Task: estimate the PBEsol result for a random distribution of nickel vacancies in Ni3Al (Pm-3m, cubic) (2.9 per 100 lattice sites, i.e. 4% of the Ni sublattice, ferromagnetic initialization).
Answer: RMS atomic displacement from lattice sites 0.03 Å and largest eigenvalue of the strain tensor relative to the volume-matched perfect crystal, in any cell, accurate to within 2 points 0.7 %

Q: What does PBEsol give for randomly distributed Zr_Sc substitutional defects in Al3Sc (Pm-3m, cubic) (concentration 23% on the scandium sublattice, 5.8 per 100 sites overall)?
A: The RMS atomic displacement from lattice sites is 0.01 Å and the largest eigenvalue of the strain tensor relative to the volume-matched perfect crystal, in any cell, accurate to within 2 points is 0.1 %.

Q: What does PBEsol give for randomly distributed Ag_Ru substitutional defects in RuAl (Pm-3m, cubic) (concentration 6% on the ruthenium sublattice, 2.8 per 100 sites overall)?
A: The RMS atomic displacement from lattice sites is 0.06 Å and the largest eigenvalue of the strain tensor relative to the volume-matched perfect crystal, in any cell, accurate to within 2 points is 0.2 %.

Q: What does PBEsol give for randomly placed Cu atoms on Ta sites in TaC (Fm-3m) (2.9 per 100 lattice sites, or 6% of the Ta sites)?
A: The RMS atomic displacement from lattice sites is 0.07 Å and the largest eigenvalue of the strain tensor relative to the volume-matched perfect crystal, in any cell, accurate to within 2 points is 0.1 %.